Computed values

At the r2SCAN level, calcium zirconium titanium oxide (Ca2ZrTiO6) (P4/mmm, no. 123) (remark: doubtful) shows an orientationally averaged effective hole mass (harmonic average) of 1.461 m_e.
According to PBEsol, GeSi9 (I-4m2) (-1.6% uniaxial strain along [100]) (remark: doubtful: the gap is so narrow that the bands may be inverted) has an orientationally averaged effective hole mass (harmonic average) of 0.208 m_e.
According to rev-vdW-DF2, magnesium lead oxide (MgPbO2) (P4mm, no. 99) (remark: doubtful) has an orientationally averaged effective hole mass (harmonic average) of 1.166 m_e.
According to r2SCAN, copper zinc gallium sulfide (CuZn2GaS4) (I-42m, no. 121) (uniaxial [001] strain of +2%) has an orientationally averaged effective hole mass (harmonic average) of 0.528 m_e, a strain energy of 1.499 meV/atom and a stress along the uniaxial loading direction (positive for tension) of 1.302 GPa.
At the PBE+U level, Zn2HfSiO6 (R3, no. 146) (remark: doubtful) shows an orientationally averaged effective hole mass (harmonic average) of 1.394 m_e.
According to LDA, γ-GaSe (under biaxial strain of -1.2% in the (0001) plane) has an orientationally averaged effective hole mass (harmonic average) of 0.223 m_e, a strain energy of 2.932 meV/atom and an average of the two in-plane principal stresses (tension taken as positive) of -1.541 GPa. Measurements on GaSe (phase not stated) find a hole mass of 0.5 m_e (density-of-states, approximate value, p-type, Hall constant).
At the LDA+SOC level, ScGe2SbSe5 (P3m1, no. 156) shows an orientationally averaged effective hole mass (harmonic average) of 0.233 m_e.
At the PBE level, Pb3CdSe2Te2 (R3m, no. 160) shows an orientationally averaged effective hole mass (harmonic average) of 0.322 m_e.
At the PBE level, Ge2SiN4 (Cc) (-4.5% biaxial strain in the (010) plane, other dimensions held) shows an orientationally averaged effective hole mass (harmonic average) of 1.213 m_e.
At the LDA level, sodium chromium selenide (NaCrSe2) (R-3m, no. 166) (uniaxial [1-100] strain of -0.75%) (remark: doubtful) shows an orientationally averaged effective hole mass (harmonic average) of 3.384 m_e.
At the PBEsol level, sodium copper hafnium nitride (NaCuHfN2) (P-4m2, no. 115) shows an orientationally averaged effective hole mass (harmonic average) of 1.396 m_e, a Hill-averaged shear modulus GH of 39.29 GPa, a Hill Young's modulus EH of 100.3 GPa, a C13 of 22.75 GPa and a C33 of 85.07 GPa.
According to PBE, LiAsP3O10H (C2, no. 5) has an orientationally averaged effective hole mass (harmonic average) of 1.216 m_e.
According to r2SCAN, SnSi5C6 (Cm, no. 8) has an orientationally averaged effective hole mass (harmonic average) of 0.524 m_e.
At the LAK level, lanthanum lutetium yttrium oxide (LaLuY2O6) (Pm, no. 6) (-3% strain along [010], no Poisson relaxation) (remark: doubtful) shows an orientationally averaged effective hole mass (harmonic average) of 1.208 m_e.
At the PBE level, Pb3ZrSn2O9 (P-3m1) (remark: doubtful) shows an orientationally averaged effective hole mass (harmonic average) of 1.614 m_e.
At the PBEsol level, GeSi4C5 (I-4, no. 82) (uniaxial [110] strain of -2%) shows an orientationally averaged effective hole mass (harmonic average) of 0.482 m_e, a strain energy of 5.425 meV/atom and a stress along the uniaxial loading direction (positive for tension) of -7.584 GPa.
According to r2SCAN, ZrSi7C8 (P3m1, no. 156) has an orientationally averaged effective hole mass (harmonic average) of 0.874 m_e.
At the GFN1-xTB (tight binding) level, a two-dimensional (2D) nanosheet of WSSe (+3.2% in-plane biaxial strain) shows an orientationally averaged effective hole mass (harmonic average) of 0.971 m_e, a strain energy of 24.00 meV/atom and a mean in-plane 2D stress (positive = tensile) of 3.708 N/m.
According to SCAN, Ba3HfTi2O9 (P4/mmm) (at 9 GPa) (remark: doubtful) has an orientationally averaged effective hole mass (harmonic average) of 1.151 m_e.
At the PBE level, MgSb2O6 (Cmmm, no. 65) (remark: doubtful: the gap is so narrow that the bands may be inverted) shows an orientationally averaged effective hole mass (harmonic average) of 2.753 m_e.
At the PBEsol level, indium gallium aluminum nitride (InGa3Al3N7) (Cm, no. 8) (remark: doubtful) shows an orientationally averaged effective hole mass (harmonic average) of 0.618 m_e.
At the PBE+D3(BJ) level, magnesium cadmium tin oxide (MgCdSn2O4) (Pm, no. 6) shows an orientationally averaged effective hole mass (harmonic average) of 1.169 m_e.
According to LDA, indium gallium aluminum nitride (In2Ga2AlN5) (R3m, no. 160) (remark: doubtful) has an orientationally averaged effective hole mass (harmonic average) of 0.651 m_e.
At the r2SCAN level, copper aluminum gallium oxide (Cu2AlGaO4) (Imm2, no. 44) (under biaxial strain of -0.5% in the (001) plane) (remark: doubtful) shows an orientationally averaged effective hole mass (harmonic average) of 2.160 m_e.